zinc-blende gallium(III) arsenide, nitrogen-on-arsenic substitution (NAs), charge 0, Td symmetry by PBEsol at r²SCAN's lattice => mean bond length d_N–Ga from the defect N to its 4 nearest Ga atoms (64-atom host supercell, 1×1×1 k-mesh) 2.073 Å
wurtzite gallium(III) nitride [P6_3mc, #186], nitrogen-on-gallium antisite (NGa), charge +1, spin 1/2, about C3v symmetry, nucleus: N with 1 N at 1.45 Å and 3 Ga at 2.04 to 2.14 Å, 1.45 Å from the atom with the most spin, mean of 3 alike by r²SCAN on HSE06 geometries => e²Qq/h (¹⁴N) 5.35 MHz, spin density integrated over the atom's Voronoi cell 0.047 electrons
near-interfacial V_O in an amorphous Al2O3/InGa3Zn2O8 bilayer, both layers amorphous, 2.8 Å into the amorphous InGa3Zn2O8 from interface 2, at a site bonded to 3 Ga + 1 Zn by HSE06 (remark: one site in one model; one charge is only metastable; a lower structure may be missing; this method missed its lab check; includes rebonding) => vertical trap level ET − EV(a-InGa3Zn2O8) for charge +1 → +2 1.54 eV, Franck-Condon relaxation energy in charge state +2 after the vertical transition from +1 2.54 eV, ΔQ between the relaxed geometries of charge states +2 and +1 25.8 amu^½ Å
anatase TiO2 co-doped with 1 Ba and 2 Ta on Ti sites per 16 formula units, lowest arrangement found, stress-free by HSE06 on r²SCAN+rVV10 geometries (remark: the same calculation in r2SCAN+rVV10 missed its lab check; the rutile cell is partly reconstructed; the rutile cell can't hold a distortion that may lower it; these methods wrongly put other TiO2 phases below rutile) => E_rel (rutile reference) -148.6 meV per formula unit
non-crystalline InGaZnO4, Ga atom (bonded to 5 O at 1.88 to 1.97 Å), defect-free, quenched sample 7 by r2SCAN (remark: such values missed their lab check; a learned potential made the glass) => quadrupole interaction constant C_Q of the ⁷¹Ga nucleus 15.4 MHz, electric field gradient asymmetry parameter 0.13
Ir1 P1 Sr1 [P2_13, #198], r2SCAN structure by PBEsol + Boltzmann transport with a constant mean free path (remark: the same calculation in r2SCAN missed its lab check) => 1/(e·abs(mean RH)) at 295 K 0.626 ×10²² cm⁻³, 295 K Hall mobility per nm of MFP 2.59 cm²/Vs
HfZrO4 [P21], La on Zr's site, an ordered alloy by r²SCAN with HSE06 band edges (remark: this method missed its lab check) => highest stable defect charge state 1 e, lower end of the stable charge-state range -1 e
decomposition of adsorbed Ta(NH)Br2 to adsorbed TaNBr2 and adsorbed H on the nitrogen-terminated (10-11) face of ε-TaN by harmonic transition-state theory on r²SCAN+rVV10//rev-vdW-DF2 (remark: the same calculation in rev-vdW-DF2 missed its lab check on barriers) => log10(k1/s⁻¹), forward step, T = 200 °C 2.9, log10(k1/s⁻¹), forward step, T = 300 °C 4.7, log10(k1/s⁻¹), forward step, T = 400 °C 5.9, log10 kb (s⁻¹ per site, unit coverages) at 300 °C -2.4